HSE06+SOC gives electron transport in Cu$_{2}$CdSnTeSe$_{3}$ (Cm) a maximum power factor per unit relaxation time (PF/τ) for Seebeck magnitudes ≥ 100 μV/K at 300 K of 1.1 ×10¹⁰ W/(m K² s), a maximum power factor per unit relaxation time (PF/τ) for Seebeck magnitudes ≥ 100 μV/K at 600 K of 4.9 ×10¹⁰ W/(m K² s) and a maximum power factor per unit relaxation time (PF/τ) for Seebeck magnitudes ≥ 100 μV/K at 900 K of 14 ×10¹⁰ W/(m K² s).
r²SCAN+SOC gives electrons in Ca2SnO4 (Pbam) a (PF/τ)_max (300 K) of 2.6 ×10¹⁰ W/(m K² s), a (PF/τ)_max (600 K) of 7.3 ×10¹⁰ W/(m K² s) and a (PF/τ)_max (900 K) of 13 ×10¹⁰ W/(m K² s).
r²SCAN+SOC gives hole-type charge carriers in CaTiTeO$_{6}$ (P-31c) (remark: The holes are so heavy that they may hop rather than move in bands, which the calculation assumes) a (PF/τ)_max (300 K) of 17 ×10¹⁰ W/(m K² s), a (PF/τ)_max (600 K) of 18 ×10¹⁰ W/(m K² s) and a (PF/τ)_max (900 K) of 17 ×10¹⁰ W/(m K² s).
r²SCAN+SOC predicts that hole-type charge carriers in Sr$_{2}$CaV$_{2}$O$_{8}$ (R-3m) has a (PF/τ)_max (300 K) of 28 ×10¹⁰ W/(m K² s), a (PF/τ)_max (600 K) of 40 ×10¹⁰ W/(m K² s) and a (PF/τ)_max (900 K) of 41 ×10¹⁰ W/(m K² s).
r²SCAN+SOC predicts that hole-type charge carriers in thallium(I) formate (Pnna) has a (PF/τ)_max (300 K) of 8.9 ×10¹⁰ W/(m K² s), a (PF/τ)_max (600 K) of 18 ×10¹⁰ W/(m K² s) and a (PF/τ)_max (900 K) of 24 ×10¹⁰ W/(m K² s).
HSE06+SOC gives hole-type charge carriers in Sr$_{4}$Bi$_{2}$O (I4/mmm) a maximum power factor per unit relaxation time (PF/τ) for Seebeck magnitudes ≥ 100 μV/K at 300 K of 4.7 ×10¹⁰ W/(m K² s).
r²SCAN+SOC predicts that hole-type charge carriers in Ba$_{7}$Cl$_{2}$F$_{12}$ (P-6) (remark: The holes are so heavy that they may hop rather than move in bands, which the calculation assumes) has a (PF/τ)_max (300 K) of 3.1 ×10¹⁰ W/(m K² s), a (PF/τ)_max (600 K) of 3.3 ×10¹⁰ W/(m K² s) and a (PF/τ)_max (900 K) of 3.6 ×10¹⁰ W/(m K² s).
r²SCAN+SOC predicts that electron transport in MgSn(SO$_{4}$)$_{2}$ (C2/m) has a (PF/τ)_max (300 K) of 11 ×10¹⁰ W/(m K² s), a (PF/τ)_max (600 K) of 19 ×10¹⁰ W/(m K² s) and a (PF/τ)_max (900 K) of 19 ×10¹⁰ W/(m K² s).
r²SCAN+SOC predicts that electrons in OsPS (P21/c) (remark: The undoped crystal's own electrons and holes change the coefficient by 10 μV/K or more up to 10¹⁹ per cm³ at 900 K, and the second set's often at heavier doping and lower temperature too. Those values hang on the gap, and on giving electrons and holes the same relaxation time. r2SCAN usually makes a gap too narrow. HSE06 gives these bands a gap of 1.56 eV) has a (PF/τ)_max (300 K) of 9.1 ×10¹⁰ W/(m K² s), a (PF/τ)_max (600 K) of 27 ×10¹⁰ W/(m K² s) and a (PF/τ)_max (900 K) of 42 ×10¹⁰ W/(m K² s).
HSE06+SOC predicts that electron transport in CrVO4-type thallium(III) phosphate has a (PF/τ)_max (300 K) of 2.4 ×10¹⁰ W/(m K² s), a (PF/τ)_max (600 K) of 6.7 ×10¹⁰ W/(m K² s) and a (PF/τ)_max (900 K) of 12 ×10¹⁰ W/(m K² s).
HSE06+SOC gives electrons in CuAu-ordered GaAlN2 (P-4m2) a (PF/τ)_max (300 K) of 4.2 ×10¹⁰ W/(m K² s), a (PF/τ)_max (600 K) of 16 ×10¹⁰ W/(m K² s) and a (PF/τ)_max (900 K) of 34 ×10¹⁰ W/(m K² s).
r²SCAN+SOC gives electron transport in SrCa$_{3}$Si$_{2}$ (Pmc2$_{1}$) (remark: The undoped crystal's own electrons and holes change the coefficient by 10 μV/K or more up to 10¹⁹ per cm³ at 900 K, and the second set's often at heavier doping and lower temperature too. Those values hang on the gap, and on giving electrons and holes the same relaxation time. r2SCAN usually makes a gap too narrow. HSE06 gives these bands a gap of 0.81 eV) a maximum power factor per unit relaxation time (PF/τ) for Seebeck magnitudes ≥ 100 μV/K at 300 K of 3.2 ×10¹⁰ W/(m K² s) and a maximum power factor per unit relaxation time (PF/τ) for Seebeck magnitudes ≥ 100 μV/K at 600 K of 17 ×10¹⁰ W/(m K² s).
HSE06+SOC predicts that hole-type charge carriers in CaB$_{2}$S$_{4}$ (Cccm) has a (PF/τ)_max (300 K) of 14 ×10¹⁰ W/(m K² s), a (PF/τ)_max (600 K) of 35 ×10¹⁰ W/(m K² s) and a (PF/τ)_max (900 K) of 56 ×10¹⁰ W/(m K² s).
HSE06+SOC gives hole-type charge carriers in Y$_{4}$SnTe$_{4}$ (C2/m) a (PF/τ)_max (300 K) of 2.0 ×10¹⁰ W/(m K² s), a (PF/τ)_max (600 K) of 5.9 ×10¹⁰ W/(m K² s) and a (PF/τ)_max (900 K) of 9.7 ×10¹⁰ W/(m K² s).
r²SCAN+SOC gives electron transport in BaSr$_{2}$As$_{4}$ (Fdd2) (remark: The undoped crystal's own electrons and holes change the coefficient by 10 μV/K or more up to 10¹⁹ per cm³ at 900 K, and the second set's often at heavier doping and lower temperature too. Those values hang on the gap, and on giving electrons and holes the same relaxation time. r2SCAN usually makes a gap too narrow. HSE06 gives these bands a gap of 1.11 eV) a (PF/τ)_max (300 K) of 5.7 ×10¹⁰ W/(m K² s), a (PF/τ)_max (600 K) of 16 ×10¹⁰ W/(m K² s) and a (PF/τ)_max (900 K) of 28 ×10¹⁰ W/(m K² s).
r²SCAN+SOC predicts that electrons in BeGeAsP (I212121) (remark: The undoped crystal's own electrons and holes change the coefficient by 10 μV/K or more up to 10¹⁸ per cm³ at 900 K, and the second set's often at heavier doping and lower temperature too. Those values hang on the gap, and on giving electrons and holes the same relaxation time. r2SCAN usually makes a gap too narrow. HSE06 gives these bands a gap of 1.32 eV) has a (PF/τ)_max (300 K) of 6.5 ×10¹⁰ W/(m K² s), a (PF/τ)_max (600 K) of 27 ×10¹⁰ W/(m K² s) and a (PF/τ)_max (900 K) of 59 ×10¹⁰ W/(m K² s).
HSE06+SOC gives electrons in B6O (R-3m) a (PF/τ)_max (300 K) of 2.4 ×10¹⁰ W/(m K² s), a (PF/τ)_max (600 K) of 6.7 ×10¹⁰ W/(m K² s) and a (PF/τ)_max (900 K) of 12 ×10¹⁰ W/(m K² s).
r²SCAN+SOC gives hole-type charge carriers in Ca$_{2}$Bi$_{2}$O$_{2}$Se$_{3}$ (C2/m) (remark: The undoped crystal's own electrons and holes change the coefficient by 10 μV/K or more up to 10¹⁸ per cm³ at 900 K, and the second set's often at heavier doping and lower temperature too. Those values hang on the gap, and on giving electrons and holes the same relaxation time. r2SCAN usually makes a gap too narrow. HSE06 gives these bands a gap of 0.97 eV) a (PF/τ)_max (300 K) of 6.8 ×10¹⁰ W/(m K² s), a (PF/τ)_max (600 K) of 22 ×10¹⁰ W/(m K² s) and a (PF/τ)_max (900 K) of 40 ×10¹⁰ W/(m K² s).
HSE06+SOC predicts that hole-type charge carriers in antiperovskite Sr$_{3}$SbN (Pm-3m) has a (PF/τ)_max (300 K) of 4.1 ×10¹⁰ W/(m K² s), a (PF/τ)_max (600 K) of 15 ×10¹⁰ W/(m K² s) and a (PF/τ)_max (900 K) of 31 ×10¹⁰ W/(m K² s).
r²SCAN+SOC predicts that holes in BaMg2Se3 (Immm) has a maximum power factor per unit relaxation time (PF/τ) for Seebeck magnitudes ≥ 100 μV/K at 300 K of 3.2 ×10¹⁰ W/(m K² s).
HSE06+SOC predicts that electron transport in BaIn$_{2}$ (Imma) has a (PF/τ)_max (300 K) of 0.11 ×10¹⁰ W/(m K² s), a (PF/τ)_max (600 K) of 0.89 ×10¹⁰ W/(m K² s) and a (PF/τ)_max (900 K) of 3.1 ×10¹⁰ W/(m K² s).
HSE06+SOC gives holes in Zr3N4 (Fd-3m) a (PF/τ)_max (300 K) of 26 ×10¹⁰ W/(m K² s), a (PF/τ)_max (600 K) of 76 ×10¹⁰ W/(m K² s) and a (PF/τ)_max (900 K) of 110 ×10¹⁰ W/(m K² s).
r²SCAN+SOC gives electron transport in Ba$_{4}$SnF$_{10}$ (I4/m) a (PF/τ)_max (300 K) of 8.9 ×10¹⁰ W/(m K² s), a (PF/τ)_max (600 K) of 11 ×10¹⁰ W/(m K² s) and a (PF/τ)_max (900 K) of 9.8 ×10¹⁰ W/(m K² s).
r²SCAN+SOC predicts that hole-type charge carriers in SrGe$_{2}$O$_{5}$ (C2/c) has a (PF/τ)_max (300 K) of 14 ×10¹⁰ W/(m K² s), a (PF/τ)_max (600 K) of 21 ×10¹⁰ W/(m K² s) and a (PF/τ)_max (900 K) of 22 ×10¹⁰ W/(m K² s).